First-principles data

r2SCAN meta-GGA run on interstitial Ga in amorphous SiBCN containing 8% H, charge +1, Fermi level at mid-gap, mean over cells' lowest sites (remark: not checked against measurements; the glass is a bond-switching model; the guest binds to a flaw of the glass in some cells; the glass settled further in some cells) finished: solution energy relative to bulk Ga = 0.16 eV, solution energy relative to a free gallium atom = -2.68 eV
optB88-vdW//rev-vdW-DF2 run on Ru(10-15) surface with adsorbed Ru(CH3C(CH)CHC(CH2)CH3) (remark: the same calculation in rev-vdW-DF2 missed its lab check) finished: formation energy E_f with respect to solid ruthenium and gaseous CH4 and H2 = 4.09 eV
r2SCAN+rVV10 on rescaled rev-vdW-DF2 geometries run on interstitial S in the subsurface of Al/Ni-terminated NiAl(110), 1.4 S atoms/nm², most stable site 2.15 to 4.3 Å deep (remark: the same calculation in rev-vdW-DF2 missed its lab check on pure metals; a whole plane shifted sideways, so it may depend on the slab's size; metastable, as a structure with a displaced host atom lies lower) finished: energy change on absorbing S from H2S(g) and releasing H2(g) (negative if energetically favourable) = 3.66 eV, energy relative to the adsorbed state S* = 5.43 eV
harmonic transition-state theory on RPBE//rev-vdW-DF2 run on bond-breaking step that turns adsorbed CH3C(N)NH into adsorbed CH3C(N)N plus hydrogen adatom on Al/Co-terminated CoAl(110) finished: log10 of the forward rate constant in s⁻¹ at 200 °C = 3.7, log10 of the forward rate constant in s⁻¹ at 300 °C = 5.4, log10 of the forward rate constant in s⁻¹ at 400 °C = 6.6, log10 of the site-normalized backward rate constant in s⁻¹ at unit coverages, 300 °C = 2.4
r2SCAN+rVV10 run on bare α-quartz SiO2(0001), closed by siloxane bridges, band of the antisymmetric C-H stretch of CH3 bonded to N (the 3rd highest in wavenumber of 4 such; 2 modes per cell) at the reacting site after the step Hf(NEtMe)4 → Hf(NEtMe)3* + NEtMe*, 1.4 nm² cell (remark: the product may have lower forms) finished: average bond length for the stretching mode = 1.094 Å, longitudinal Cartesian force constant between the bonded atoms = 29.4 eV/Å²
HSE06 hybrid DFT run on polar orthorhombic Hf0.5Zr0.5O2 (space group 29) with cation-site Er at 6.25% and compensating O vacancies on 1.56% of the O sublattice, stress-free, one quasi-random Hf15Zr15Er2O63 cell finished: mean static dielectric constant at fixed strain = 22.6, static relative permittivity εr along the long axis a at constant strain = 19.6, constant-strain static dielectric constant, b-axis component = 23.9, κ along the polar axis c (static, fixed strain) = 24.5
r2SCAN meta-GGA run on interstitial H in amorphous InGaZnO4 of low density (5.53 g/cm³), charge -1, with H bonded to Zn at 1.60 Å, Zn at 2.04 Å, and 2.55 Å from the nearest O (remark: a learned potential made the glass; this method's wavenumbers just missed their lab check) finished: top harmonic frequency among the H vibrations = 1671 1/cm, net Bader charge of H = -0.43 e
HSE06 hybrid DFT run on wz-ZnO:Li,Y with 4.17% Li and 4.17% Y as percentages of all cation sites, stress-free, one quasi-random Zn44Li2Y2O48 cell (remark: not checked against measurements) finished: stiffened longitudinal acoustic velocity along c = 6.18 km s⁻¹
DFT (PBEsol) run on the Al vacancy on Al-terminated L12 Al3Lu(110), ideal cut, lowest-energy termination (remark: not checked against measurements; this ideal face wouldn't be stable in equilibrium) finished: ΔEf^eff vs. stoichiometric bulk at 300 °C = 0.39 eV
r2SCAN meta-GGA run on ScNiB4 (Pbam), r2SCAN structure, axes c < a < b finished: ⟨vF⟩ = 3.83 ×10⁵ m/s
r2SCAN meta-GGA run on a-InGaZnO (In:Ga:Zn = 1:1:4), 14 non-hydroxyl O atoms (those within 4 Å of the defect) at interstitial H (charge -1; as a hydroxyl; nearest metals Zn at 2.4 Å, Zn at 2.5 Å, Ga at 2.5 Å, Ga at 2.8 Å and In at 3.2 Å) (remark: not checked against measurements; a learned potential made the glass; it may ionize in a larger cell; metals trap two of the electrons, and in HSE06 such forms are almost never as stable as charge +1; includes a lasting rearrangement of the glass; without the cell's charged background, about 0.2 eV higher per unit of positive charge) finished: mean O 1s binding energy shift in the initial-state approximation, relative to the same atoms without the defect = -0.11 eV
r2SCAN meta-GGA run on cubic CoSi2 (Fm-3m), fluorite-type structure, under a constant hydrostatic tension of 2 GPa, in tension along [100], other stresses relaxed, stress and strain counted from the hydrostatic state (remark: run without spin, though a magnetic state lies lower at the highest stress) finished: [010] lateral strain at a longitudinal tensile strain of 1% = -0.4 %, [010] lateral strain at a longitudinal tensile strain of 2.5% = -0.9 %, [010] lateral strain at a longitudinal tensile strain of 5% = -1.8 %, [010] lateral strain at a longitudinal tensile strain of 7.5% = -2.6 %, [010] lateral strain at a longitudinal tensile strain of 10% = -3.4 %, [010] lateral strain at a longitudinal tensile strain of 12.5% = -4.2 %
LAK on r2SCAN geometries run on a-InGaZnO (In:Ga:Zn = 3:1:2), O atom (bonded to 3 In and 1 Zn; 3.57 Å from the defect) at interstitial H (charge -1; as a hydroxyl; nearest metals Zn at 2.2 Å, In at 2.4 Å, In at 2.6 Å, In at 2.7 Å and Ga at 3.0 Å) (remark: such values missed their lab check; a learned potential made the glass; metals trap two of the electrons, and in HSE06 such forms are almost never as stable as charge +1) finished: ¹⁷O quadrupolar coupling constant C_Q = 2.36 MHz
r2SCAN + T-matrix and Boltzmann transport run on cubic C (Fd-3m), Gd_C, charge -1, no free-carrier scattering, 1e20 defects/cm³ (remark: this method missed its lab check on dopants that give free carriers) finished: lattice thermal conductivity at 300 K with a boundary scattering length of 20 nm = 58.6 W/m-K, lattice thermal conductivity at 300 K with a boundary scattering length of 100 nm = 147 W/m-K, lattice thermal conductivity at 300 K with a boundary scattering length of 1000 nm = 258 W/m-K
r2SCAN+rVV10 run on polar orthorhombic (Pca21) Hf0.5Zr0.5O2 with Ce on 12.5% of the cation sites, stress-free, one quasi-random Hf14Zr14Ce4O64 cell, uniform polarization reversal through the tetragonal structure finished: average volume per cation in the transition-state structure = 34.43 Å³, calculated electronic band gap (at the transition state) = 2.49 eV
r2SCAN-D4//ωB97X-D3(BJ) run on gas-phase dissociative electron attachment e⁻ + AlMe(hfac) → AlMe + hfac⁻, hfac: hexafluoroacetylacetonato (remark: not checked against measurements) finished: minimum energy thermochemically required for the reaction at 0 K = 1.47 eV
r2SCAN-D4//ωB97X-D3(BJ) run on gas-phase electron-impact dissociative ionization HfF4(PH3) + e⁻ → F⁺ + HfF3(PH3) + 2e⁻ (remark: not checked against measurements) finished: minimum energy thermochemically required for the reaction at 0 K = 24.43 eV
HSE06 on r2SCAN geometries run on a-InGaZnO (In:Ga:Zn = 1:3:6), Ga atom (bonded to 4 O; 2.83 Å from the defect) at an O vacancy (charge +2; the missing O was bonded to 1 Ga and 3 Zn; nearest metals Zn at 2.0 Å, Zn at 2.5 Å, Zn at 2.7 Å, Ga at 2.8 Å and Ga at 3.1 Å) (remark: such values missed their lab check; a learned potential made the glass; includes a lasting rearrangement of the glass) finished: C_Q(⁷¹Ga) = 22.8 MHz
r2SCAN+rVV10 run on gadolinium-doped Al0.83Sc0.17N, rocksalt phase, doping level 12.5% of cation sites, stress-free, one quasi-random Al34Sc8Gd6N48 cell finished: effective CN of N = 5.2, mean interatomic distance from N to its bonded neighbors = 2.086 Å
rev-vdW-DF2 run on the reaction Ir(cyclo[CCHCHCHCH])(C2H4)2* → Ir(C2H4)2* + cyclo[CCHCHCHCH]* on Al/Ir-terminated IrAl(110) (remark: this method puts whole depositions too far uphill) finished: reaction energy for separately adsorbed reactants and products = 0.42 eV
DFT-LDA run on tetragonal (P42/nmc) HfO2 with Al on 6.25% of the cation sites and compensating vacancies on 1.56% of the O sites, clamped to the polar phase's (111) plane at 0% biaxial strain, in its own lowest orientation, one quasi-random Hf30Al2O63 cell (remark: not checked against measurements; the tetragonal cell is distorted, and is tetragonal only on average) finished: average high-frequency dielectric constant ε∞ = 5.03
r2SCAN meta-GGA run on a-InGaZnO (In:Ga:Zn = 2:1:3), Ga atom (neighbours O at 1.84, 1.85 and 1.86 Å; H at 1.61 Å; nearest metal In at 3.03 Å; 1.61 Å from the defect) at an O vacancy holding two H (charge 0; as two H on metals; the missing O was bonded to 1 In, 1 Ga and 2 Zn; nearest metals Ga at 1.9 Å, Zn at 2.1 Å, Zn at 2.1 Å, In at 2.4 Å and Zn at 3.3 Å) (remark: such values missed their lab check; a learned potential made the glass) finished: C_Q(⁷¹Ga) = 14.2 MHz, asymmetry parameter of the nuclear quadrupole interaction = 0.75
RPBE//rev-vdW-DF2 run on reaction of adsorbed CH3OH with adsorbed F to give adsorbed CH3O and adsorbed HF on Mo(110) pre-covered with 7.1 F atoms per nm², 1.12 nm² cell (remark: not checked against measurements; the layer rearranges into a higher form than its reference, and a lower one may exist; an adsorbed state may be short-lived) finished: reaction energy for separately adsorbed reactants and products = 0.08 eV
rev-vdW-DF2 run on SiBrCH3/C54-TiSi2(111) (Si-terminated) finished: d_min(Si–Ti), adsorbate Si to surface Ti = 2.53 Å, shortest Si(adsorbate)–Si(surface) bond length = 2.55 Å, d(C–H) in the adsorbate = 1.10 Å, d(C–Si) in the adsorbate = 1.89 Å, d(Si–Br) in the adsorbate = 2.31 Å
binary-encounter-Bethe (BEB) theory on Hartree-Fock orbitals with an ωB97M-V threshold run on gaseous GeMe2(OH)2, name: dihydroxydimethylgermane (remark: not checked against measurements) finished: total electron-impact ionization cross section at 12 eV = 0.178 Å², total electron-impact ionization cross section at 15 eV = 0.835 Å², total electron-impact ionization cross section at 20 eV = 3.36 Å², total electron-impact ionization cross section at 30 eV = 7.38 Å², total electron-impact ionization cross section at 50 eV = 11.0 Å², total electron-impact ionization cross section at 70 eV = 11.9 Å²
RPBE//rev-vdW-DF2 run on reaction AlH(CH3)Cl* → AlHCl* + CH3* on Al-terminated γ-TiAl(110) finished: activation barrier relative to the adsorbed reactant = 0.53 eV, Ea,app (from the gas-phase reactant) = -0.66 eV
r2SCAN ΔSCF run on amorphous In-Ga oxide (In:Ga = 1:5), O atom (neighbours Ga at 1.90 Å (which has 5 O), In at 2.12 Å (5 O), In at 2.13 Å (6 O); 2.76 Å from the defect) at an O vacancy holding one H (charge +1; as H on metal; the missing O was bonded to 1 In and 2 Ga; nearest metals Ga at 1.8 Å, In at 2.2 Å, Ga at 2.3 Å, Ga at 3.4 Å and Ga at 3.7 Å) (remark: not checked against measurements; a learned potential made the glass; without the cell's charged background, about 0.2 eV higher per unit of positive charge) finished: ΔEB(O 1s) with respect to the pristine-film O average = -0.51 eV
transition-state theory on r2SCAN+rVV10 run on Si(100)-(2×1):H with one H per dimer atom, reaction Si-H* + Si(nPr)(OMe)3 → Si-OMe* + SiH(nPr)(OMe)2 (Si(nPr)(OMe)3 = trimethoxy(propyl)silane), 1.18 nm² cell, gas at 10 Pa (remark: this method missed its lab check on sticking probabilities) finished: log10(r_net / s⁻¹) per site at 150 °C, competing reactions neglected = -14.3, log10(r_net / s⁻¹) per site at 250 °C, competing reactions neglected = -12.4, log10(r_net / s⁻¹) per site at 350 °C, competing reactions neglected = -11.1, log10(r_net / s⁻¹) per site at 450 °C, competing reactions neglected = -10.1
HSE06 + Boltzmann transport with a constant relaxation time run on tetragonal LuOs2Si2 (I4/mmm), r2SCAN structure (remark: the same calculation in r2SCAN missed its lab check on Hall coefficients for a constant mean free path) finished: ordinary Hall effect (OHE) coefficient in a weak a-axis magnetic field at 295 K (negative for electrons) = 2.01 ×10⁻¹⁰ m³/C, ordinary part of the weak-field Hall coefficient at 295 K for H//c (RH < 0 if electron-like) = 1.46 ×10⁻¹⁰ m³/C, ordinary RH at 295 K (low-field limit, directional average, negative if electron-like) = 1.83 ×10⁻¹⁰ m³/C
transition-state theory on rev-vdW-DF2//r2SCAN+rVV10 run on bare W(110) slab, reaction HfCp2Me2 → Hf(C5H5)2Me* + Me* (HfCp2Me2 = bis(cyclopentadienyl)dimethylhafnium) at a full inhibitor layer of (dimethylamino)trimethylsilane (bound by SiMe3(NMe2) → SiC5H14N* + ½ H2; 2.0 per nm²), 1.48 nm² cell, gas at 10 Pa (remark: not checked against measurements; a product has no bond to the surface, and might desorb; the inhibitors move aside, over an unknown barrier; with estimated vibrations) finished: common logarithm of the rate coefficient for the reverse process (per second) at 250 °C = 0.9
HSE06 hybrid DFT run on monoclinic HfO2 (P21/c), Ru_i, charge +3, spin 1/2, about Ci symmetry, nucleus: Hf with 7 O at 2.03 to 2.22 Å, 3.0 Å from the atom with the most spin, mean of 2 alike finished: spin density integrated over the atom's Voronoi cell = 0.000 electrons, atomic d spin population ρd (PAW sphere) = -0.001 electrons
harmonic transition-state theory on optB88-vdW//rev-vdW-DF2 run on the reaction SiHCl2* → SiCl2* + H* on Cu(111) (remark: the same calculation in rev-vdW-DF2 missed its lab check on barriers) finished: log10 of the forward rate constant in s⁻¹ at 200 °C = 11.0, log10 of the forward rate constant in s⁻¹ at 300 °C = 11.5, log10 of the forward rate constant in s⁻¹ at 400 °C = 11.8, log10 of the site-normalized backward rate constant in s⁻¹ at unit coverages, 300 °C = 10.9